WRu5Si4 [P4/mmm] | r2SCAN+SOC (remark: doubtful) | near-Fermi-level density of states (DOS, window half-width ≈ 0.2 eV): 0.221 states/eV per atom
Hf2TaMn3 [R-3m] | SCAN | near-Fermi-level density of states (DOS, window half-width ≈ 0.2 eV): 0.842 states/eV per atom | spin polarisation in the vicinity of the Fermi level: -37.57 % | maximum site-projected spin moment: 2.232 μB
Pt2FePd [Imm2], constrained to the Pt2FeCo lattice | r2SCAN meta-GGA | near-Fermi-level density of states (DOS, window half-width ≈ 0.2 eV): 0.735 states/eV per atom | avg. Fermi velocity v_F: 4.071 10⁵ m/s | spin polarisation in the vicinity of the Fermi level: -40.63 % | maximum site-projected spin moment: 3.303 μB
Hf5TeS3 [Cm] | SCAN | near-Fermi-level density of states (DOS, window half-width ≈ 0.2 eV): 0.473 states/eV per atom
TiAgCo2 [P4/mmm] | HSE06 hybrid DFT (remark: doubtful) | near-Fermi-level density of states (DOS, window half-width ≈ 0.2 eV): 0.347 states/eV per atom | spin polarisation in the vicinity of the Fermi level: 16.38 % | maximum site-projected spin moment: 1.822 μB
Ti3CrC4 [R-3m] | DFT (PBEsol) | near-Fermi-level density of states (DOS, window half-width ≈ 0.2 eV): 0.340 states/eV per atom | spin polarisation in the vicinity of the Fermi level: 3.76 % | maximum site-projected spin moment: 0.151 μB
CrPt7 [Fm-3m] | WC | near-Fermi-level density of states (DOS, window half-width ≈ 0.2 eV): 1.517 states/eV per atom | maximum site-projected spin moment: 3.010 μB
Nb3TaCo4 [P4/mmm] | r2SCAN+SOC | near-Fermi-level density of states (DOS, window half-width ≈ 0.2 eV): 0.375 states/eV per atom | maximum site-projected spin moment: 1.685 μB | magnitude of the largest atomic orbital magnetic moment: 0.076 μB
A15 V3Sn | v2-sregTM | near-Fermi-level density of states (DOS, window half-width ≈ 0.2 eV): 1.538 states/eV per atom
δ-AuSn [P63/mmc], +0.75% uniaxial strain along [0001] | HSE06 hybrid DFT | near-Fermi-level density of states (DOS, window half-width ≈ 0.2 eV): 0.296 states/eV per atom | avg. Fermi velocity v_F: 13.03 10⁵ m/s
Zn5S2SeTe2 [C2/m] | EV93 | near-Fermi-level density of states (DOS, window half-width ≈ 0.2 eV): 0.122 states/eV per atom
Ca2Pt2Al [Immm], -1.5% axial strain in the [001] direction | DFT (PBEsol) | near-Fermi-level density of states (DOS, window half-width ≈ 0.2 eV): 0.424 states/eV per atom | E_strain: 1.378 meV per atom | σ_uniaxial (tensile > 0): -1.336 GPa
Hg5Sn3 [P4/mmm] | r2SCAN-L (remark: doubtful) | near-Fermi-level density of states (DOS, window half-width ≈ 0.2 eV): 0.425 states/eV per atom
Ag2TcFCl5 [I4mm], constrained to the K2TcFCl5 lattice | TASK | near-Fermi-level density of states (DOS, window half-width ≈ 0.2 eV): 1.006 states/eV per atom
PdAgBr6 [C2/m], (001) in-plane biaxial strain of +1% | TASK | near-Fermi-level density of states (DOS, window half-width ≈ 0.2 eV): 0.351 states/eV per atom
Ni8N [Fm-3m], FM spin arrangement | DFT (PBEsol) | near-Fermi-level density of states (DOS, window half-width ≈ 0.2 eV): 1.393 states/eV per atom | spin polarisation in the vicinity of the Fermi level: -41.16 % | maximum site-projected spin moment: 0.604 μB
Ir7Sn [Fm-3m], +2.4% axial strain in the [110] direction | vdW-DF-cx | near-Fermi-level density of states (DOS, window half-width ≈ 0.2 eV): 0.854 states/eV per atom
Ta2WTe3S3 [Cm] | DFT-LDA | near-Fermi-level density of states (DOS, window half-width ≈ 0.2 eV): 0.277 states/eV per atom
TaNb9 [P4/mmm], -1% biaxial strain in the (001) plane | r2SCAN meta-GGA (remark: doubtful: the k-mesh, or the interpolation on it, may be too coarse) | near-Fermi-level density of states (DOS, window half-width ≈ 0.2 eV): 1.469 states/eV per atom
CaMgGa2Al [I-4m2] | DFT (PBEsol) | near-Fermi-level density of states (DOS, window half-width ≈ 0.2 eV): 0.247 states/eV per atom | Hill shear modulus: 43.18 GPa | Hill Young's modulus E_H: 103.5 GPa | elastic modulus C11: 104.6 GPa | elastic modulus C12: 35.84 GPa | elastic modulus C13: 25.31 GPa
CuPtNi2Al2 [Amm2], uniaxial strain ∥ [001]: +1.6%, transverse dimensions constant | DFT (PBEsol) | near-Fermi-level density of states (DOS, window half-width ≈ 0.2 eV): 0.442 states/eV per atom | E_strain: 2.447 meV per atom | σ_uniaxial (tensile > 0): 3.805 GPa
ReFeGe [P63/mmc] | DFT (PBEsol) | near-Fermi-level density of states (DOS, window half-width ≈ 0.2 eV): 1.301 states/eV per atom | spin polarisation in the vicinity of the Fermi level: -1.70 % | maximum site-projected spin moment: 1.325 μB
NaAlSi [P4/nmm], (001) in-plane biaxial strain of +2% | DFT (PBEsol) | near-Fermi-level density of states (DOS, window half-width ≈ 0.2 eV): 0.144 states/eV per atom | E_strain: 4.708 meV per atom | average in-plane stress (σ_xx + σ_yy)/2 (tensile > 0): 1.979 GPa
SrCaAu2Ga2 [P-3m1], -2% uniaxial strain along [0001] | DFT-LDA (remark: doubtful: the k-mesh, or the interpolation on it, may be too coarse) | near-Fermi-level density of states (DOS, window half-width ≈ 0.2 eV): 0.568 states/eV per atom
UFe2Si2 [I4/mmm] | LDA (VWN) | near-Fermi-level density of states (DOS, window half-width ≈ 0.2 eV): 0.922 states/eV per atom | maximum site-projected spin moment: 0.000 μB
GaSc2B2P4N [Imm2] | r2SCAN meta-GGA | near-Fermi-level density of states (DOS, window half-width ≈ 0.2 eV): 0.131 states/eV per atom
SrPtCuGa2 [P4/nmm] | optB88-vdW (remark: doubtful) | near-Fermi-level density of states (DOS, window half-width ≈ 0.2 eV): 0.494 states/eV per atom
trigonal BaSi2 [P-3m1], (11-20) in-plane biaxial strain of +1.5% | N12-SX | near-Fermi-level density of states (DOS, window half-width ≈ 0.2 eV): 0.207 states/eV per atom | avg. Fermi velocity v_F: 6.750 10⁵ m/s
Ag6Si [P4/mmm] | BEEF-vdW | near-Fermi-level density of states (DOS, window half-width ≈ 0.2 eV): 0.325 states/eV per atom
Fe2Pt3Cu2 [C2/m] | DFT (PBEsol) | near-Fermi-level density of states (DOS, window half-width ≈ 0.2 eV): 0.696 states/eV per atom | spin polarisation in the vicinity of the Fermi level: -41.46 % | maximum site-projected spin moment: 2.833 μB
Hf3PN [Cmcm] | DFT (PBEsol) | near-Fermi-level density of states (DOS, window half-width ≈ 0.2 eV): 0.304 states/eV per atom | Hill shear modulus: 117.9 GPa | Hill Young's modulus E_H: 294.8 GPa | polycrystalline Poisson's ratio ν (Hill average): 0.251 | aggregate compressional wave velocity V_P: 5.257 km/s | transverse acoustic velocity v_T in polycrystalline form: 3.033 km/s
WMoP2Sb2 [Cm], +1.2% biaxial strain in the (001) plane | r2SCAN meta-GGA | near-Fermi-level density of states (DOS, window half-width ≈ 0.2 eV): 0.200 states/eV per atom | E_strain: 4.499 meV per atom | average in-plane stress (σ_xx + σ_yy)/2 (tensile > 0): 3.341 GPa